Computed values

| Formula | Case | Functional | Remark | Result |
|---|---|---|---|---|
| low-density a-InGaZnO$_4$ (ρ = 4.75 g/cm³) | O atom (bonded to 2 In and 2 Zn; 2.98 Å from the defect) at an O vacancy holding two H (charge 0; as two H on metals; the missing O was bonded to 2 In, 1 Ga and 1 Zn; nearest metals Zn at 2.0 Å, Ga at 2.4 Å, In at 2.5 Å, In at 2.5 Å and Ga at 3.3 Å) | DFT (r2SCAN) | not checked against measurements; a learned potential made the glass; with the core hole its sign may differ | initial-state contribution to the O 1s binding energy shift from the average over O atoms in the defect-free film -0.07 eV; O 1s binding energy shift in the initial-state approximation, relative to the same atom without the defect 0.13 eV |
| amorphous Ga2O3 | O atom (neighbours Ga at 1.83 Å (which has 4 O), Ga at 1.91 Å (5 O), Ga at 1.94 Å (5 O)), defect-free, quenched sample 3 | DFT (r2SCAN) | not checked against measurements; a learned potential made the glass | initial-state contribution to the O 1s binding energy shift from the average over O atoms in the defect-free film -0.19 eV |
| amorphous mixed oxide of indium, gallium and zinc in the atomic proportions 5:1:6 | O atom (bonded to 2 In and 1 Ga; 2.51 Å from the defect) at interstitial H (charge -1; as H on metal; nearest metals In at 1.9 Å, In at 2.0 Å, In at 2.2 Å, Zn at 2.9 Å and In at 3.5 Å) | DFT (r2SCAN) | not checked against measurements; a learned potential made the glass; usually not the lowest form at this charge; includes a lasting rearrangement of the glass; without the cell's charged background, about 0.2 eV higher per unit of positive charge; with the core hole its sign may differ | initial-state contribution to the O 1s binding energy shift from the average over O atoms in the defect-free film -0.09 eV; O 1s binding energy shift in the initial-state approximation, relative to the same atom without the defect 0.17 eV |
| amorphous mixed oxide of indium, gallium and zinc in the atomic proportions 2:1:1 | O atom (bonded to 2 In and 1 Zn; 3.80 Å from the defect) at an O vacancy (charge +2; the missing O was bonded to 2 In and 2 Zn; nearest metals Zn at 1.8 Å, Zn at 2.1 Å, In at 2.3 Å, In at 2.7 Å and Ga at 3.3 Å) | DFT (r2SCAN) | not checked against measurements; a learned potential made the glass; includes a lasting rearrangement of the glass; without the cell's charged background, about 0.2 eV higher per unit of positive charge; with the core hole its sign may differ | initial-state contribution to the O 1s binding energy shift from the average over O atoms in the defect-free film -0.40 eV; O 1s binding energy shift in the initial-state approximation, relative to the same atom without the defect 0.07 eV |
| amorphous mixed oxide of indium, gallium and zinc in the atomic proportions 1:3:2 | O atom (bonded to 1 In and 2 Ga; 2.99 Å from the defect) at interstitial H (charge -1; as H on metal; nearest metals Zn at 1.8 Å, In at 1.9 Å, Ga at 2.7 Å, In at 3.2 Å and Ga at 3.2 Å) | DFT (r2SCAN) | not checked against measurements; a learned potential made the glass; usually not the lowest form at this charge; without the cell's charged background, about 0.2 eV higher per unit of positive charge; with the core hole its sign may differ | initial-state contribution to the O 1s binding energy shift from the average over O atoms in the defect-free film -0.05 eV; O 1s binding energy shift in the initial-state approximation, relative to the same atom without the defect 0.24 eV |
| amorphous mixed oxide of indium, gallium and zinc in the atomic proportions 3:1:1 | O atom (bonded to 1 Ga and 2 Zn; 2.73 Å from the defect) at an O vacancy holding one H (charge +1; as H on metal; the missing O was bonded to 1 In and 3 Zn; nearest metals In at 2.0 Å, Zn at 2.1 Å, Zn at 2.2 Å, Zn at 2.7 Å and Zn at 3.2 Å) | DFT (r2SCAN) | not checked against measurements; a learned potential made the glass; without the cell's charged background, about 0.2 eV higher per unit of positive charge; with the core hole its sign may differ | initial-state contribution to the O 1s binding energy shift from the average over O atoms in the defect-free film -0.03 eV; O 1s binding energy shift in the initial-state approximation, relative to the same atom without the defect 0.19 eV |
| amorphous mixed oxide of indium, gallium and zinc in the atomic proportions 1:1:2 | O atom (bonded to 1 In and 2 Zn; 3.62 Å from the defect) at an O vacancy holding one H (charge -1; as H on metal; the missing O was bonded to 1 In, 1 Ga and 2 Zn; nearest metals In at 1.7 Å, In at 2.1 Å, Zn at 2.2 Å, Ga at 2.7 Å and Zn at 3.2 Å) | DFT (r2SCAN) | not checked against measurements; a learned potential made the glass; metals trap two of the electrons, and in HSE06 such forms are almost never as stable as charge +1; includes a lasting rearrangement of the glass; without the cell's charged background, about 0.2 eV higher per unit of positive charge; with the core hole its sign may differ | initial-state contribution to the O 1s binding energy shift from the average over O atoms in the defect-free film -0.71 eV; O 1s binding energy shift in the initial-state approximation, relative to the same atom without the defect -0.04 eV |
| amorphous mixed oxide of indium, gallium and zinc in the atomic proportions 1:2:1 | O atom (bonded to 1 In and 2 Ga; to 1 In and 3 Ga without the defect; 2.98 Å from the defect) at an O vacancy holding one H (charge -1; as H on metal; the missing O was bonded to 1 In and 2 Ga; nearest metals In at 1.6 Å, Ga at 1.7 Å, Ga at 2.0 Å, Zn at 3.4 Å and In at 3.8 Å) | DFT (r2SCAN) | not checked against measurements; a learned potential made the glass; metals trap two of the electrons, and in HSE06 such forms are almost never as stable as charge +1; without the cell's charged background, about 0.2 eV higher per unit of positive charge; with the core hole its sign may differ | initial-state contribution to the O 1s binding energy shift from the average over O atoms in the defect-free film -0.31 eV; O 1s binding energy shift in the initial-state approximation, relative to the same atom without the defect -0.26 eV |